First-principles data

HISS predicts that InGa₄As₂Sb₃ (R3m) (+1.5% [0001] uniaxial strain) (remark: doubtful) has a calculated energy gap of 0.4 eV.